{"compound": "diffusion of the O vacancy along the Σ3 (112)[1-10] symmetric tilt grain boundary in rock-salt MgO", "system": "charge 0", "method": "r2SCAN", "remark": "this method missed its lab check; not relaxed in its magnetic state", "minimum migration barrier over directions, relative to the bulk value [eV]": -1.89, "migration barrier in the easiest direction minus the bulk's, plus the segregation energy [eV]": -2.70}
{"compound": "diffusion of the Sc self-interstitial along the Σ3 (112)[1-10] symmetric tilt grain boundary in L12 Al3Sc", "method": "r2SCAN", "remark": "not checked against measurements; a path might leave an antisite behind; may depend on the cell's width; the defect's lowest form includes an antisite, and might come apart", "minimum migration barrier over directions, relative to the bulk value [eV]": 1.59, "migration barrier in the easiest direction minus the bulk's, plus the segregation energy [eV]": -1.91}
{"compound": "diffusion of the Si self-interstitial along the coincidence interface of B20 CoSi(001) with Ti(0001)", "system": "6:15 lattice match, 0° rotation, strains of 3.4% and -0.5% in Ti", "method": "RPBE", "remark": "the same calculation in r2SCAN missed its lab check; an idealized interface; metastable, as the host can rebuild around the defect; not relaxed in its magnetic state; may depend on the cell's width; the defect's lowest form includes an antisite, and might come apart; the interface was relaxed in a higher electronic state", "minimum migration barrier over directions, relative to the bulk value [eV]": 1.77, "migration barrier in the easiest direction minus the bulk's, plus the segregation energy [eV]": -3.46}
{"compound": "diffusion of the pair of substitutional Cl and a vacancy on N sites along the (11-21) twin boundary in WC-type TaN", "method": "r2SCAN", "remark": "not checked against measurements; not relaxed in its magnetic state", "minimum migration barrier over directions, relative to the bulk value [eV]": 0.00, "migration barrier in the easiest direction minus the bulk's, plus the segregation energy [eV]": -4.10}
{"compound": "diffusion of the Co vacancy along the coincidence interface of B20 CoSi(001) with Ru(0001)", "system": "5:15 lattice match, 11.6° rotation, strains of 2.5% and -1.4% in Ru", "method": "PBEsol", "remark": "the same calculation in r2SCAN missed its lab check; an idealized interface; not relaxed in its magnetic state; the saddle's electronic state is unsure; the interface was relaxed in a higher electronic state", "minimum migration barrier over directions, relative to the bulk value [eV]": -0.71, "migration barrier in the easiest direction minus the bulk's, plus the segregation energy [eV]": -1.40}